Task: estimate the r2SCAN result for a lithium substitutional on silicon in beta-silicon carbide (1 of 27 replaced).
Answer: largest local spin magnetic moment μ_spin 0.372 μB

Q: What does SCAN+rVV10 give for RbGdTe4 in P4/nbm?
A: The largest local spin magnetic moment μ_spin is 6.895 μB.

Task: estimate the r2SCAN+rVV10 result for MnVP2O8F2 in P-1.
Answer: largest local spin magnetic moment μ_spin 3.409 μB

Q: What does r2SCAN give for a neutral fluorine-site vacancy (site 2 of 6) in CsSnGaF6 in P1 (27 atoms/cell) (remark: doubtful: differences from other cells or methods may come from unequal k-meshes, smearings or other settings)?
A: The largest local spin magnetic moment μ_spin is 0.356 μB.

Task: estimate the r2SCAN+D3(BJ) result for a neutral phosphorus-site vacancy (site 1 of 7) in In3GaAl3P7 in Cm (42 atoms/cell).
Answer: largest local spin magnetic moment μ_spin 0.100 μB

Task: estimate the HSE06 result for InCrBF6 in P1.
Answer: largest local spin magnetic moment μ_spin 3.672 μB and 50th-percentile optical transition energy 9.714 eV

Q: What does PBEsol give for CsGdTe4 in P4/nbm?
A: The largest local spin magnetic moment μ_spin is 6.963 μB.

Task: estimate the r2SCAN+rVV10 result for Tl2MnCl2Br4 (101) in I4/mmm (5.7 Å thin film).
Answer: largest local spin magnetic moment μ_spin 3.106 μB

Task: estimate the HSE06 result for LiEuO2 (100) in Pnma (16.9 Å thin film).
Answer: largest local spin magnetic moment μ_spin 5.950 μB

Q: What does HISS give for Ra substituting for La in Ba2LaRuO6 in P-1 (1 in 4) (remark: not the ground state; doubtful: differences from other cells or methods may come from unequal k-meshes, smearings or other settings)?
A: The largest local spin magnetic moment μ_spin is 1.878 μB.

Q: What does revTPSS give for a nanosheet of Cr2Se2ClI in Pmm2 (thickness 1 layer)?
A: The largest local spin magnetic moment μ_spin is 3.035 μB.

Q: What does r2SCAN give for Cs2Ni3S4 (110) in Fmmm (5.0 Å thin film)?
A: The largest local spin magnetic moment μ_spin is 0.809 μB.

Task: estimate the PBEsol result for Sr3VSi2O8 in P-3m1.
Answer: largest local spin magnetic moment μ_spin 2.228 μB

Task: estimate the LDA result for Cs4RuO4 in C2/m.
Answer: largest local spin magnetic moment μ_spin 1.230 μB

Task: estimate the PBEsol result for NaSrCuF6 in P312.
Answer: largest local spin magnetic moment μ_spin 1.133 μB

Q: What does LDA give for TlNiGaF6 in P312?
A: The largest local spin magnetic moment μ_spin is 1.657 μB.